First-principles data

ZrCuSiAs(112) surface in P4/nmm, no. 129 by r²SCAN → surface energy per unit area 1.40 J/m^2
K2HfF6(021) surface in C2/c, no. 15 by r²SCAN+rVV10 → surface energy per unit area 0.37 J/m^2
Ta2Be17(10-10) surface in R-3m, no. 166 by r²SCAN → surface energy per unit area 2.76 J/m^2
Nd2CoGe2(20-1) surface in C2/m, no. 12 by r²SCAN → surface energy per unit area 0.74 J/m^2
SrCu4Sn2(100) surface in I4/mcm, no. 140 by PBEsol → surface energy per unit area 0.97 J/m^2
orthorhombic ZnSnN2(320) surface in Pna2_1, no. 33 by r²SCAN+rVV10 (remark: may be polar) → surface energy per unit area 1.91 J/m^2
TiV8W3(11-21) surface in P3m1, no. 156 by r²SCAN → surface energy per unit area 3.13 J/m^2
LuNi4B(0001) surface in P6/mmm, no. 191, without spin polarization by RPBE → surface energy per unit area 1.66 J/m^2
BaMn2As2(001) surface in I4/mmm, no. 139 by r²SCAN → surface energy per unit area 0.63 J/m^2
γ-Nb4N3(001) surface by r²SCAN → surface energy per unit area 1.83 J/m^2
La17Sc6MoO36(01-1) surface in P1, no. 1 by r²SCAN (remark: may be polar) → surface energy per unit area 1.06 J/m^2
PtCrSbO6(210) surface in P4_2nm, no. 102 by r²SCAN (remark: may be polar) → surface energy per unit area 1.56 J/m^2
Ti6ON(11-22) surface in P-31c, no. 163 by r²SCAN → surface energy per unit area 2.01 J/m^2
Th3Si2(110) surface in P4/mbm, no. 127 by r²SCAN → surface energy per unit area 1.54 J/m^2
Ca3Au3In(101) surface in Pnma, no. 62 by PBEsol → surface energy per unit area 0.82 J/m^2
MgCdSe2(001) surface in P-4m2, no. 115 by r²SCAN → surface energy per unit area 0.53 J/m^2
Sr2Ni9Sn(111) surface in Cmmm, no. 65 by r²SCAN → surface energy per unit area 1.44 J/m^2
V3Si2O8(010) surface in Cmce, no. 64 by r²SCAN → surface energy per unit area 1.85 J/m^2
Ta3Ni7(011) surface in P-1, no. 2, without spin polarization by r²SCAN → surface energy per unit area 2.79 J/m^2
Ti2Nb2C3 in C2/m, (001) surface by r²SCAN → surface energy per unit area 2.57 J/m^2
Ag2CuAsSe4 in I-42m, (101) surface by r²SCAN+rVV10 (remark: perhaps lowered by a distortion) → surface energy per unit area 0.38 J/m^2
ZrS(10-11) surface in P6_3/mmc, no. 194 by r²SCAN+rVV10 → surface energy per unit area 1.59 J/m^2
ThPdSi(10-12) surface in P6_3mc, no. 186 by PBEsol → surface energy per unit area 1.43 J/m^2
KAgP2O6(110) surface in P2_1/c, no. 14 by r²SCAN → surface energy per unit area 0.32 J/m^2
Pt4Cu3Sb(116) surface in I4/mmm, no. 139 by r²SCAN → surface energy per unit area 1.35 J/m^2
L12 ScIr3 in Pm-3m, (211) surface by r²SCAN+rVV10 → surface energy per unit area 2.90 J/m^2
Hf6Co16Ge7(111) surface in Fm-3m, no. 225 by r²SCAN+rVV10 → surface energy per unit area 2.44 J/m^2
Fe6Ga2Al(01-13) surface in P-3m1, no. 164 by r²SCAN → surface energy per unit area 1.81 J/m^2
LiRhAl2(110) surface in Fm-3m, no. 225 by r²SCAN+rVV10 → surface energy per unit area 1.62 J/m^2
Y4Ga2O(120) surface in P2_1/m, no. 11 by r²SCAN → surface energy per unit area 1.05 J/m^2
LaCu2Ga3(20-21) surface in P6/mmm, no. 191 by r²SCAN → surface energy per unit area 1.15 J/m^2
Ca16HfGe15O48(1-10) surface in P-1, no. 2 by r²SCAN → surface energy per unit area 1.35 J/m^2